At the PBEsol level, Y3Sc2SiTe5 (C2/m) shows a DOS near EF (about ±0.4 eV) of 0.290 states/eV per atom.

According to MS2, BaRuSbO6 (#149) has a largest atomic spin magnetic moment of 1.969 μ_B.

At the LDA level, TiPtO4 (#12) (remark: doubtful: it includes the strain energy of another functional's geometry) shows an energy relative to the Imm2 phase of 191.0 meV/atom.

At the r2SCAN level, HfPd9Sn2 (#123) shows a cell volume per atom of 15.9 Å³/atom.